Formula; Case; Theory; Remark; Result
bilayer of a-HfO2 on top of a-In2O3; "In atom (bonded to 5 O at 2.07 to 2.43 Å; 2.5 Å from the defect's centre; 3.1 Å into the amorphous In2O3 from the interface) at an O vacancy (charge +2; 1.3 Å into the amorphous In2O3 from the interface) in a stack"; r²SCAN ΔSCF on HSE06 geometries; "atoms' shifts narrowly missed their lab check; one small model of the interface; includes a wider rearrangement of the stack"; EB − ⟨EB⟩ for In 3d (average taken inside the amorphous In2O3 without the defect) 0.55 eV
amorphous indium-zinc oxide (1:2 In:Zn); "In atom (with a share of the trapped electrons; neighbours O at 2.11, 2.17, 2.20 and 2.20 Å; nearest metal Zn at 3.02 Å; 2.08 Å from the defect) at an O vacancy (charge 0; the missing O was bonded to 2 In and 2 Zn; nearest metals Zn at 1.7 Å, In at 2.1 Å, In at 2.1 Å, Zn at 2.7 Å and Zn at 3.3 Å)"; r²SCAN ΔSCF; "not checked against measurements; a learned potential made the glass; it may ionize in a larger cell"; In 3d core-level shift (CLS) from the mean In binding energy in the pristine film -0.29 eV
amorphous In-Zn oxide (In:Zn = 2:1); "In atom (neighbours O at 2.04, 2.12, 2.14 and 2.36 Å; H at 1.81 Å; nearest metal In at 3.09 Å; 1.81 Å from the defect) at an O vacancy holding one H (charge +1; as H on metal; the missing O was bonded to 3 In; nearest metals In at 2.0 Å, In at 2.3 Å, In at 2.4 Å, In at 3.1 Å and In at 3.2 Å)"; LAK ΔSCF on r²SCAN geometries; "not checked against measurements; a learned potential made the glass; the structure isn't a minimum in HSE06; without the cell's charged background, about 0.2 eV higher per unit of positive charge"; In 3d core-level shift (CLS) from the mean In binding energy in the pristine film 0.52 eV
amorphous 2:1:2 indium-gallium-zinc oxide; "In atom (with a share of the trapped electrons; neighbours O at 2.10, 2.13, 2.21 and 2.36 Å; nearest metal In at 2.86 Å; 2.94 Å from the defect) at interstitial H (charge -1; as a hydroxyl; nearest metals In at 2.6 Å, Zn at 2.6 Å, Zn at 2.6 Å, In at 2.7 Å and In at 2.8 Å)"; LAK ΔSCF on r²SCAN geometries; "not checked against measurements; a learned potential made the glass; it may ionize in a larger cell; metals trap two of the electrons, and in HSE06 such forms are almost never as stable as charge +1; without the cell's charged background, about 0.2 eV higher per unit of positive charge"; In 3d core-level shift (CLS) from the mean In binding energy in the pristine film -0.51 eV
amorphous indium-gallium oxide (1:2 In:Ga); "In atom (with a share of the trapped electrons; neighbours O at 2.08, 2.12 and 2.17 Å; nearest metal Ga at 2.51 Å; 5.37 Å from the defect) at an O vacancy holding one H (charge -1; as H on metal; the missing O was bonded to 3 Ga; nearest metals Ga at 1.6 Å, Ga at 2.1 Å, Ga at 2.9 Å, In at 3.1 Å and In at 3.4 Å)"; LAK ΔSCF on r²SCAN geometries; "not checked against measurements; a learned potential made the glass; metals trap two of the electrons, and in HSE06 such forms are almost never as stable as charge +1; includes a lasting rearrangement of the glass; without the cell's charged background, about 0.2 eV higher per unit of positive charge"; In 3d core-level shift (CLS) from the mean In binding energy in the pristine film -0.10 eV
amorphous 3:1:1 indium-gallium-zinc oxide; "In atom (with a share of the trapped electrons; neighbours O at 2.08, 2.14, 2.23 and 2.28 Å; nearest metal In at 2.76 Å; 2.11 Å from the defect) at an O vacancy with one H 3.6 Å away (charge -1; as H on metal; the missing O was bonded to 2 In and 1 Zn; the metals nearest to the vacant site are In at 1.6 Å, In at 2.1 Å, In at 2.2 Å, Zn at 2.6 Å and Zn at 3.1 Å)"; HSE06 ΔSCF on r²SCAN geometries; "not checked against measurements; a learned potential made the glass; it may ionize in a larger cell; metals trap two of the electrons, and in HSE06 such forms are almost never as stable as charge +1; without the cell's charged background, about 0.2 eV higher per unit of positive charge"; In 3d core-level shift (CLS) from the mean In binding energy in the pristine film -0.44 eV
bilayer of a-Al2O3 on top of a-InGaZn4O7; "In atom (bonded to 6 O at 2.13 to 2.31 Å; bonded to the added O; 0.7 Å into the amorphous InGaZn4O7 from the interface) at interstitial O (charge 0; 1.4 Å into the amorphous Al2O3 from the interface) in a stack"; PBEsol ΔSCF on HSE06 geometries; "atoms' shifts narrowly missed their lab check; one small model of the interface; includes a wider rearrangement of the stack; atoms move off their sites"; "EB − ⟨EB⟩ for In 3d (average taken inside the amorphous InGaZn4O7 without the defect) 0.33 eV; ΔE_init(In 3d) relative to the mean binding energy inside defect-free a-InGaZn4O7 0.24 eV; In 3d final-state shift, referenced to the mean peak position in the interior of the pristine amorphous InGaZn4O7 0.09 eV"
amorphous indium-gallium oxide (2:1 In:Ga); "In atom (with a share of the trapped electrons; neighbours O at 2.12, 2.25, 2.27 and 2.29 Å; nearest metal Ga at 2.75 Å; 1.97 Å from the defect) at an O vacancy holding one H (charge -1; as H on metal; the missing O was bonded to 2 In and 1 Ga; nearest metals Ga at 1.5 Å, In at 2.0 Å, In at 2.6 Å, In at 3.2 Å and Ga at 3.2 Å)"; r²SCAN ΔSCF; "not checked against measurements; a learned potential made the glass; it may ionize in a larger cell; metals trap two of the electrons, and in HSE06 such forms are almost never as stable as charge +1; without the cell's charged background, about 0.2 eV higher per unit of positive charge"; In 3d core-level shift (CLS) from the mean In binding energy in the pristine film -0.44 eV
amorphous 3:2:1 indium-gallium-zinc oxide; "In atom (with a share of the trapped electrons; neighbours O at 2.16, 2.20, 2.24, 2.32 and 2.55 Å; nearest metal In at 2.94 Å; 1.67 Å from the defect) at an O vacancy with one H 2.4 Å away (charge -1; as H on metal; the missing O was bonded to 1 In, 1 Ga and 2 Zn; the metals nearest to the vacant site are In at 1.7 Å, In at 1.9 Å, Ga at 2.5 Å, In at 2.5 Å and In at 3.4 Å)"; HSE06 ΔSCF on r²SCAN geometries; "not checked against measurements; a learned potential made the glass; it may ionize in a larger cell; metals trap two of the electrons, and in HSE06 such forms are almost never as stable as charge +1; without the cell's charged background, about 0.2 eV higher per unit of positive charge"; In 3d core-level shift (CLS) from the mean In binding energy in the pristine film -0.20 eV
amorphous indium-zinc oxide (1:1 In:Zn); "In atom (with a share of the trapped electrons; neighbours O at 2.07, 2.10 and 2.19 Å; nearest metal In at 2.92 Å; 1.41 Å from the defect) at an O vacancy (charge 0; the missing O was bonded to 4 In; nearest metals In at 1.4 Å, In at 2.0 Å, In at 2.4 Å, In at 2.5 Å and Zn at 3.3 Å)"; HSE06 ΔSCF on r²SCAN geometries; "not checked against measurements; a learned potential made the glass"; In 3d core-level shift (CLS) from the mean In binding energy in the pristine film 0.02 eV
amorphous In-Ga-Zn oxide (In:Ga:Zn = 2:1:3); "In atom (with a share of the trapped electrons; neighbours O at 2.12, 2.18 and 2.23 Å; nearest metal In at 3.05 Å; 3.04 Å from the defect) at an O vacancy holding one H (charge -1; as H on metal; the missing O was bonded to 2 In and 2 Zn; nearest metals Zn at 1.8 Å, Zn at 1.9 Å, In at 2.4 Å, In at 3.1 Å and Zn at 3.5 Å)"; HSE06 ΔSCF on r²SCAN geometries; "not checked against measurements; a learned potential made the glass; the structure isn't a minimum in HSE06; it may ionize in a larger cell; metals trap two of the electrons, and in HSE06 such forms are almost never as stable as charge +1; without the cell's charged background, about 0.2 eV higher per unit of positive charge"; In 3d core-level shift (CLS) from the mean In binding energy in the pristine film -0.47 eV
amorphous 1:2:1 indium-gallium-zinc oxide; "In atom (with a share of the trapped electrons; neighbours O at 2.21, 2.26 and 2.31 Å; nearest metal Zn at 2.75 Å; 1.64 Å from the defect) at an O vacancy holding one H (charge -1; as H on metal; the missing O was bonded to 1 In, 1 Ga and 1 Zn; nearest metals In at 1.6 Å, Zn at 1.9 Å, Ga at 2.1 Å, Ga at 3.1 Å and Ga at 3.3 Å)"; HSE06 ΔSCF on r²SCAN geometries; "not checked against measurements; a learned potential made the glass; it may ionize in a larger cell; metals trap two of the electrons, and in HSE06 such forms are almost never as stable as charge +1; includes a lasting rearrangement of the glass; without the cell's charged background, about 0.2 eV higher per unit of positive charge"; In 3d core-level shift (CLS) from the mean In binding energy in the pristine film -0.67 eV
a-SiO2 on a-InGaZnO4 (model 2); "In atom (bonded to 5 O at 1.99 to 2.39 Å; 4.2 Å from the defect's centre; 1.2 Å into the amorphous InGaZnO4 from the interface) at N on O's site with added H (charge +6; 0.2 Å into the amorphous InGaZnO4 from the interface) in a stack"; HSE06 ΔSCF; "atoms' shifts narrowly missed their lab check; one small model of the interface; includes a wider rearrangement of the stack; an unsure alignment"; EB − ⟨EB⟩ for In 3d (average taken inside the amorphous InGaZnO4 without the defect) 1.49 eV
amorphous indium-gallium oxide (1:1 In:Ga); "In atom (with a share of the trapped electrons; neighbours O at 2.11, 2.14, 2.28, 2.29 and 2.47 Å; nearest metal Ga at 2.69 Å; 2.0 Å from the defect) at an O vacancy holding one H (charge -1; as H on metal; the missing O was bonded to 3 In and 1 Ga; nearest metals Ga at 1.7 Å, In at 2.0 Å, In at 2.4 Å, In at 2.7 Å and In at 2.9 Å)"; LAK ΔSCF on r²SCAN geometries; "not checked against measurements; a learned potential made the glass; the structure isn't a minimum in HSE06; it may ionize in a larger cell; metals trap two of the electrons, and in HSE06 such forms are almost never as stable as charge +1; without the cell's charged background, about 0.2 eV higher per unit of positive charge"; In 3d core-level shift (CLS) from the mean In binding energy in the pristine film -0.92 eV
amorphous 5:1:3 indium-gallium-zinc oxide; "In atom (neighbours O at 2.09, 2.18, 2.27, 2.28 and 2.38 Å; H at 1.79 Å; nearest metal Zn at 2.95 Å; 1.79 Å from the defect) at an O vacancy with one H 3.0 Å away (charge -1; as H on metal; the missing O was bonded to 1 Ga and 2 Zn; the metals nearest to the vacant site are Ga at 1.6 Å, Zn at 1.7 Å, Zn at 2.0 Å, Zn at 3.0 Å and Zn at 3.2 Å)"; LAK ΔSCF on r²SCAN geometries; "not checked against measurements; a learned potential made the glass; it may ionize in a larger cell; metals trap two of the electrons, and in HSE06 such forms are almost never as stable as charge +1; without the cell's charged background, about 0.2 eV higher per unit of positive charge"; In 3d core-level shift (CLS) from the mean In binding energy in the pristine film -0.45 eV
In2O3 in the amorphous phase; "In atom (neighbours O at 2.13, 2.18, 2.20, 2.25 and 2.29 Å; H at 1.89 Å; nearest metal In at 3.21 Å; 1.89 Å from the defect) at an O vacancy holding one H (charge +1; as H on metal; the missing O was bonded to 4 In; nearest metals In at 2.3 Å, In at 2.4 Å, In at 2.5 Å, In at 2.6 Å and In at 3.5 Å)"; HSE06 ΔSCF on r²SCAN geometries; "not checked against measurements; a learned potential made the glass; without the cell's charged background, about 0.2 eV higher per unit of positive charge"; In 3d core-level shift (CLS) from the mean In binding energy in the pristine film 0.00 eV
a-InGaZnO4 at a low density of 5.24 g/cm³; metal atom (of those within 4 Å) whose 1s level changes most at interstitial H (charge +1); r²SCAN ΔSCF; "not checked against measurements; a learned potential made the glass; without the cell's charged background, about 0.2 eV higher per unit of positive charge; most sites include a lasting rearrangement of the glass"; "In 3d core-level shift (CLS) averaged over 7 In sites and referenced to the mean In binding energy in the defect-free film 0.24 eV; lowest In 3d chemical shift from the mean indium binding energy in the defect-free film (7 sites where the atom is indium) -0.11 eV; highest In 3d core-level shift among 7 In sites, relative to the mean In 3d binding energy of the defect-free film 0.65 eV"
amorphous 2:1:1 indium-gallium-zinc oxide; "In atom (with a share of the trapped electrons; neighbours O at 2.11, 2.18, 2.24, 2.33 and 2.38 Å; nearest metal Ga at 2.65 Å; 1.95 Å from the defect) at an O vacancy with one H 2.9 Å away (charge -1; as H on metal; the missing O was bonded to 2 In, 1 Ga and 1 Zn; the metals nearest to the vacant site are Ga at 1.6 Å, In at 1.9 Å, Zn at 2.3 Å, In at 2.3 Å and Zn at 3.0 Å)"; HSE06 ΔSCF on r²SCAN geometries; "not checked against measurements; a learned potential made the glass; it may ionize in a larger cell; metals trap two of the electrons, and in HSE06 such forms are almost never as stable as charge +1; without the cell's charged background, about 0.2 eV higher per unit of positive charge"; In 3d core-level shift (CLS) from the mean In binding energy in the pristine film -0.76 eV
amorphous 4:1:1 indium-gallium-zinc oxide; "In atom (neighbours O at 2.07, 2.14, 2.14, 2.17 and 2.26 Å; nearest metal In at 3.25 Å; 2.89 Å from the defect) at interstitial H (charge +1; as a hydroxyl; nearest metals Ga at 2.7 Å, In at 2.7 Å, In at 2.8 Å, In at 2.9 Å and In at 3.0 Å)"; HSE06 ΔSCF on r²SCAN geometries; "not checked against measurements; a learned potential made the glass; includes a lasting rearrangement of the glass; without the cell's charged background, about 0.2 eV higher per unit of positive charge"; In 3d core-level shift (CLS) from the mean In binding energy in the pristine film 0.67 eV
amorphous 10:1:1 indium-gallium-zinc oxide; "In atom (with a share of the trapped electrons; neighbours O at 2.09, 2.21, 2.32 and 2.38 Å; nearest metal In at 3.03 Å; 2.85 Å from the defect) at interstitial H (charge -1; as a hydroxyl; nearest metals Zn at 2.5 Å, In at 2.6 Å, In at 2.8 Å, In at 2.9 Å and In at 3.3 Å)"; HSE06 ΔSCF on r²SCAN geometries; "not checked against measurements; a learned potential made the glass; it may ionize in a larger cell; metals trap two of the electrons, and in HSE06 such forms are almost never as stable as charge +1; without the cell's charged background, about 0.2 eV higher per unit of positive charge"; In 3d core-level shift (CLS) from the mean In binding energy in the pristine film -0.55 eV
amorphous indium-zinc oxide (5:1 In:Zn); "In atom (neighbours O at 2.13, 2.17, 2.20, 2.34 and 2.42 Å; H at 1.80 Å; nearest metal In at 3.23 Å; 1.8 Å from the defect) at an O vacancy holding two H (charge 0; as two H on metals; the missing O was bonded to 3 In; nearest metals In at 2.0 Å, In at 2.3 Å, In at 2.5 Å, Zn at 2.9 Å and In at 3.4 Å)"; r²SCAN ΔSCF; "not checked against measurements; a learned potential made the glass"; In 3d core-level shift (CLS) from the mean In binding energy in the pristine film 0.07 eV
amorphous indium-gallium oxide (1:5 In:Ga); "In atom (neighbours O at 2.08, 2.10, 2.18 and 2.20 Å; H at 1.76 Å; nearest metal Ga at 2.98 Å; 1.76 Å from the defect) at interstitial H (charge -1; as H on metal; nearest metals In at 1.8 Å, Ga at 2.5 Å, Ga at 2.7 Å, Ga at 2.9 Å and Ga at 3.0 Å)"; LAK ΔSCF on r²SCAN geometries; "not checked against measurements; a learned potential made the glass; usually not the lowest form at this charge; without the cell's charged background, about 0.2 eV higher per unit of positive charge"; In 3d core-level shift (CLS) from the mean In binding energy in the pristine film -0.65 eV
amorphous 1:1:2 indium-gallium-zinc oxide; "In atom (with a share of the trapped electrons; neighbours O at 2.17, 2.19, 2.25, 2.43 and 2.57 Å; nearest metal Zn at 2.69 Å; 1.89 Å from the defect) at an O vacancy (charge 0; the missing O was bonded to 2 In and 2 Zn; nearest metals Zn at 1.6 Å, In at 1.9 Å, In at 2.4 Å, Zn at 2.6 Å and Ga at 3.3 Å)"; HSE06 ΔSCF on r²SCAN geometries; "not checked against measurements; a learned potential made the glass"; In 3d core-level shift (CLS) from the mean In binding energy in the pristine film -0.14 eV
amorphous 2:3:1 indium-gallium-zinc oxide; "In atom (with a share of the trapped electrons; neighbours O at 2.14, 2.15, 2.18 and 2.19 Å; nearest metal Ga at 2.68 Å; 1.75 Å from the defect) at an O vacancy (charge 0; the missing O was bonded to 1 In and 2 Ga; nearest metals Ga at 1.6 Å, In at 1.7 Å, Ga at 2.2 Å, Zn at 2.9 Å and In at 3.1 Å)"; LAK ΔSCF on r²SCAN geometries; "not checked against measurements; a learned potential made the glass"; In 3d core-level shift (CLS) from the mean In binding energy in the pristine film -0.24 eV